DFT results

thenardite (Na2SO4) (Fddd), (001) surface, 6.2 Å film by WC (remark: doubtful: it includes the strain energy of another functional's geometry) -> surface energy 0.37 J/m2
orthorhombic Cd₂MgO₄Zn (Amm2) by MACE-MPA-0 (machine-learned potential) -> transverse speed of sound in a polycrystal 2.162 km/s, elastic Debye temperature 293.1 K
ZnSnO3 (C2/m), (001) surface, 15.1 Å film by DFT-PBEsol -> electron affinity 6.02 eV
In3Ga2AlN6 (Cm), Si substituting for Ga (site 1 of 2), 1 in 6 by r²SCAN+rVV10 -> calculated widest gap near the Fermi level 1.056 eV, calculated gap between filled and empty levels 0.000 eV
InGaMgO4 (R3m) by DFT-PBE -> calculated band gap 2.12 eV
tetragonal AlF₆Y (P4/mmm) by DFT-PBEsol -> mean electron mass 0.59 m_e
B2 AlRh (Pm-3m), (110) surface plane, 6.4 Å thin film by DFT-PBEsol -> work function 4.85 eV
hexagonal BCoMo (P-62m) by DFT-PBE -> density of states within about 0.4 eV of the Fermi level 0.820 states/eV per atom, spin polarisation near the Fermi level -5.72 %, largest spin moment on one atom 0.191 μB
Rb (Im-3m), K substituting for Rb, 1 in 32 by DFT-r2SCAN -> lattice constant a 5.740 Å, mean distance from the doped site to its 8 nearest neighbours 4.916 Å, change in volume per atom -0.316 %
4H(b)-Se₂Ta, freestanding sheet, 3 ML by PBE+D3(BJ) (remark: doubtful) -> cleavage energy 0.68 J/m2
AgAl (P-6m2), (11-20) surface, 4.4 Å film by revPBE+D3(BJ) (remark: doubtful) -> density of states within about 0.2 eV of the Fermi level 0.529 states/eV per atom
trigonal O₂Ti (P3₁21), F on the O site (FO), 1-in-18 replacement by DFT-PBE -> substitution energy 0.71 eV
trigonal InN₃Sc₂ (P-3m1), (10-10) surface plane, 11.1 Å thin film by DFT-r2SCAN -> calculated smallest direct gap 0.532 eV
orthorhombic NbSi₄Ti₃ (Pmmm), neutral Si-on-Ti antisite defect (SiTi) (site 2 of 3), supercell of 32 atoms by DFT-PBE -> density of states within about 0.4 eV of the Fermi level 0.568 states/eV per atom
MnFeTe2 (P-3m1), (11-20) surface, 8.3 Å film by DFT-PBE -> work function 4.46 eV
trigonal GeSi₃Sn₂ (P3m1), (11-20) surface plane, 6.2 Å layer with hydrogen surface passivation by PBE+D3 -> electron affinity 3.28 eV
orthorhombic GeO₄Si (Cmmm), Sb on the Si site (SbSi), 1-in-4 replacement by mBJ -> calculated widest gap near the Fermi level 2.750 eV, calculated gap between filled and empty levels 0.000 eV
VCr2SeSTe4, neutral Te-on-Cr antisite (6-fold site) in a sheet, 27-atom cell by DFT-PBEsol (remark: not the ground state; doubtful) -> density of states within about 0.4 eV of the Fermi level 0.542 states/eV per atom, spin polarisation near the Fermi level 4.90 %, net spin moment of the cell 4.968 μB, largest spin moment on one atom 1.633 μB
rhombohedral Sb (R-3m), (0001) surface, 11.0 Å film by WC (remark: doubtful: the k-mesh, or the interpolation on it, may be too coarse) -> density of states within about 0.2 eV of the Fermi level 0.072 states/eV per atom
trigonal HfS₄Sn (P3m1), P on the S site (PS) (site 3 of 4), 1-in-16 replacement by r²SCAN+D3(BJ) -> lattice constant a 3.649 Å, lattice constant c 11.75 Å, mean distance from the doped site to its 3 nearest neighbours 2.568 Å, change in volume per atom -0.685 %
monoclinic O₄SiSn (Pc) by PBEsol+D3(BJ) (remark: doubtful: it includes the strain energy of another functional's geometry) -> energy of formation -2.13 eV/atom
hexagonal InN, (10-10) surface plane, 12.3 Å thin film by DFT-PBE -> electron affinity 4.95 eV; vs lab value: InN (P63mc): electron affinity 5.8 eV (approximate value)
KInTe2 (I4/mcm) by DFT-HSE06 -> calculated band gap 1.74 eV
monoclinic InN₆Sc₂Y₃ (Cm) by MACE-MPA-0 (machine-learned potential) -> volume 13.4 Å³/atom
beta-H₂NiO₂, freestanding sheet, 3 ML by DFT-r2SCAN -> net moment 0.40 μB/atom
trigonal GaIn₃SSe₂Te (P31m) by PET-OMat-S (machine-learned potential) (remark: doubtful: it includes the strain energy of another functional's geometry) -> energy of formation -0.46 eV/atom
monoclinic As₃Cs₆In (P2₁/m), (010) surface plane, 9.7 Å thin film by DFT-PBE -> mean distance to the nearest neighbour 3.173 Å, distance between the film's outermost nuclei 9.688 Å, shortest distance between two atoms 2.620 Å
tetragonal AlCr₃GaMn (P4mm) by DFT-PBEsol (remark: without LO-TO splitting) -> top optical phonon 408 cm-1
trigonal AlGa₃N₃P (P3m1), Si on the Ga site (SiGa) (site 1 of 3), x_Si = 8.33% by PBE+D3(BJ) -> density of states within about 0.4 eV of the Fermi level 0.098 states/eV per atom
alpha-CrO₄Sr₂ (I4/mmm), (001) surface plane, 6.4 Å thin film by DFT-r2SCAN -> net moment 0.29 μB/atom
rhombohedral In₇Te₁₀ (R32) by DFT-PBEsol -> energy of formation -0.26 eV/atom
monoclinic HfO₄Ti (P2/c), (001) surface plane, 10.2 Å thin film by DFT-PBE -> electron affinity 3.86 eV